Simulation summary

[r²SCAN+rVV10] Sn5S6 [C2/m]: bulk elastic modulus = 45 GPa
[r²SCAN+rVV10] monoclinic Cs4Re6S13 [C2/c]: magnetic moment per atom = 0.0 Bohr magnetons per atom
[r²SCAN+U] monoclinic Ca2MnSnO6 (11-1) surface [P2_1/c]: surface energy = 1.4 J/m²
[Boltzmann equation in r²SCAN, with Zn's mass set to 200.6] monoclinic Cu2ZnSiSeS3 [Cm], temperature: 300, mass of: Zn, mass: 200.6: r2SCAN Boltzmann-transport lattice thermal conductivity κ_lat at 300 K, averaged over x, y and z, with the mass of one element artificially changed = 5.67 W/m-K, lattice thermal conductivity along the most conductive direction at 300 K (BTE, r2SCAN, atomic mass of one element changed) = 6.30 W/m-K, κ_lat along the lowest-conductivity axis (T = 300 K, BTE, r²SCAN, mass of one atomic species changed) = 4.84 W/m-K, κL,max/κL,min at 300 K (r²SCAN, BTE, mass of one element modified) = 1.30, isotopically pure average lattice thermal conductivity at 300 K (r2SCAN, BTE, one element's mass changed) = 5.91 W/m-K, mean phonon Γ/ω at 300 K (r2SCAN BTE, atomic mass of one species altered) = 2.38 %